[DFT (r2SCAN)] Rh₆CoV₂ [Fmmm, No. 69]: net spin moment = 0.13 μB per atom
[r2SCAN+U] V₅Ti₃MgO₁₆ [P1, No. 1]: net spin moment = 0.28 μB per atom
[DFT (r2SCAN)] GaYBa [P4/nmm, No. 129]: net spin moment = 0.00 μB per atom
[DFT (r2SCAN)] RhNiSrSb₂ [P4/nmm, No. 129]: net spin moment = 0.07 μB per atom
[DFT (r2SCAN)] AlCr₃C [Pm3̄m, No. 221]: net spin moment = 1.40 μB per atom
[DFT (r2SCAN)] Tc₂Ba₃NaO₉ [P3̄m1, No. 164]: net spin moment = 0.00 μB per atom
[DFT (r2SCAN)] ZnCo₂La [R3m, No. 160]: net spin moment = 0.73 μB per atom
[DFT (r2SCAN)] Ru₃PuBa₄O₁₂ [R3̄m, No. 166]: net spin moment = 0.00 μB per atom
[DFT (r2SCAN)] ZrSc₃ [Pmmn, No. 59]: net spin moment = 0.26 μB per atom
[DFT (r2SCAN)] CoNb₂B₂ [P4/mbm, No. 127]: net spin moment = 0.41 μB per atom
[DFT (r2SCAN)] ScCoNi2Ga4 [R-3m]: net spin moment = 0.17 μB per atom
[r2SCAN+rVV10] ZrICl₂ [Cmcm, No. 63]: net spin moment = 0.00 μB per atom
[r2SCAN+rVV10] UAu₂I₈ [P1̄, No. 2]: net spin moment = 0.00 μB per atom
[DFT (r2SCAN)] CaPd2F8 [C2/m]: net spin moment = 0.00 μB per atom
[r2SCAN+U] CuKP₃O₉ [P1, No. 1]: net spin moment = 0.07 μB per atom
[r2SCAN+rVV10] Os₂RbO₈ [P1̄, No. 2]: net spin moment = 0.09 μB per atom
[DFT (r2SCAN)] olivine-type EuNaGeO₄: net spin moment = 0.86 μB per atom
[DFT (r2SCAN)] CoMnTiHf [P4mm, No. 99]: net spin moment = 0.00 μB per atom
[DFT (r2SCAN)] ordered La₃Mg₁.₅Zn₀.₅ [P2₁/m, No. 11]: net spin moment = 0.04 μB per atom
[r2SCAN+rVV10] Tl3LaPu2Te6 [C2/m]: net spin moment = 0.00 μB per atom
[DFT (r2SCAN)] VGd₃O₇ [C222₁, No. 20]: net spin moment = 0.00 μB per atom
[r2SCAN+U] Mn₃Sr₄O₁₀ [Cmce, No. 64]: net spin moment = 0.00 μB per atom
[DFT (r2SCAN)] AuCs₂F₆ [I4/mmm, No. 139]: net spin moment = 0.00 μB per atom
[DFT (r2SCAN)] MnNiKS₃ [P2₁/m, No. 11]: net spin moment = 0.00 μB per atom